DFT results

According to Boltzmann equation in r2SCAN, CaV2O6 (C2/m, no. 12) has a proportion of the phonon thermal conductivity due to interband tunnelling at 300 K in r2SCAN of 10.81 %, a κL anisotropy (max/min) at 300 K from the r²SCAN phonon BTE of 3.68, a worst-direction phonon thermal conductivity kph at 300 K (Boltzmann transport, r2SCAN) of 1.87 W/mK, a r2SCAN average phonon linewidth-to-frequency ratio at 300 K of 3.8 % and a BTE-calculated mean phonon thermal conductivity κph at 300 K using the r²SCAN functional of 4.06 W/mK.
At the r2SCANh level, Ag2HgSiTe2Se2 (C2, no. 5) shows a computed smallest direct gap of 1.30 eV, a bandgap calculated with spin–orbit coupling (SOC) of 1.17 eV, a ρ_calc of 6.21 g/cm^3 and a formation energy with respect to competing phases of 57 meV/atom.
At the a learned potential, quasi-harmonic to first order, on a structure that the potential relaxed and DFT didn't level, YP (Fm-3m, no. 225) shows an αL (directional avg., 300 K, ML potential) of 8.4 ppm/K, a mean linear thermal expansion coefficient from 300 to 1000 K predicted by a machine-learning potential of 9.0 ppm/K, a Grüneisen parameter γ at 300 K (MLIP) of 1.40, a (∂P/∂T)_V at 300 K from a machine-learned interatomic potential of 2.35 MPa/K, a lattice thermal expansion coefficient (1/a)(da/dT) at 300 K with an ML potential of 8.4 ppm/K and a coefficient of thermal expansion in the b direction at 300 K calculated with a machine learning interatomic potential of 8.4 ppm/K.
At the r2SCAN, with HSE06's ε∞ level, GdScO3 (Pnma) shows a highest phonon frequency at Γ with the non-analytical term correction of 697 cm-1 and a birefringence Δn at zero frequency of 0.689.
According to r²SCAN, Cu3NbTe2Se2 (Cmm2, no. 35) has a total magnetic moment per atom of 0.00 μB/atom.
According to r²SCAN, V5SiC2 (Immm, no. 71) has a volume of 11.1 Å3/atom.
At the r2SCAN+rVV10 level, Sc7Si2Te2 (Imm2, no. 44) shows a volume of 22.0 Å3/atom.
At the PBEsol, with independent particles level, Co5Al4Ge (P4/mmm, no. 123) (gap: HSE06) shows an absorber thickness for OD = 3 at λ = 193 nm of 40 nm, an index of refraction of the film at 193 nm of 2.41 and an extinction coefficient k of the film at 193 nm of 2.56.
According to Boltzmann equation in r2SCAN+rVV10, with Mg's mass set to 40, Mg3Al2Se6 (R-3m) (temperature: 300, mass of: Mg, mass: 40.0) has a r2SCAN Boltzmann-transport lattice thermal conductivity κ_lat at 300 K, averaged over x, y and z, with the mass of one element artificially changed of 4.26 W/mK, a κ_lat (avg., isotopically pure, 300 K, r2SCAN-BTE, mass of one element modified) of 4.39 W/mK, a mean phonon Γ/ω at 300 K (r2SCAN BTE, atomic mass of one species altered) of 1.68 %, an off-diagonal share of the phonon thermal conductivity at 300 K from r2SCAN Boltzmann transport with one atomic species assigned a different mass of 4.39 %, a 4-phonon to total scattering rate ratio τ_4ph⁻¹/τ_tot⁻¹ for heat-carrying modes with one element's mass rescaled (phonon BTE, r2SCAN, 300 K) of 8.7 % and a mean free path Λ50 at which the normalized cumulative κ_lat reaches 0.5 (r²SCAN BTE, one element's mass modified, T = 300 K) of 19.0 nm.
According to r²SCAN, Zr3BiN (Cmcm, no. 63) has a computed electronic band gap of 0.00 eV.
According to r2SCANh, Ga2Te3 (Cc) has a formation energy per atom of -0.44 eV per atom. In experiments on Ga2Te3 (F-43m), the formation enthalpy is -193 kJ/mol (298 K, calorimetry).
According to GGA-PBEsol, CaY2O2 (I4/mmm, no. 139) has a ρ_calc of 3.26 g/cm^3, a formation energy with respect to competing phases of 77 meV/atom and a total DOS at the Fermi energy of 0.73 per eV per atom.